Computed values

vdW-DF-cx gives PdNi3GeSi3 (space group R3) (remark: doubtful: it includes the strain energy of another functional's geometry) an E_f of -0.3 eV/atom.